Compound  Symmetry  System  Theory  Remark  Result
Au1 Br3 Na4  Cmmm, no. 65  -  PBEsol  without LO-TO splitting  highest-frequency Γ mode without LO–TO splitting 201 cm⁻¹
Ca1 O3 Sr2  P3̄m1, no. 164  -  r2SCAN  -  highest zone-center phonon frequency of the computed cell 477.3 cm⁻¹
Ag3 Ni5  Cmmm, no. 65  on the lattice of Pd5Ag3  PBEsol+SOC  -  net magnetization 0.4 Bohr magnetons per atom
RhSn2  I4/mcm  -  OFR2  -  electronic density of states near the Fermi level (within about 0.2 eV) 0.386 states/eV per atom